Simulation summary

With vdW-DF3-opt1, we obtain for ZnCdSnGeAs4 (space group P1) (remark: doubtful: it includes the strain energy of another functional's geometry) an energy relative to the composition-weighted average of ZnCdGe2As4 and ZnCdSn2As4 in their P1 forms of 6.325 meV atom⁻¹.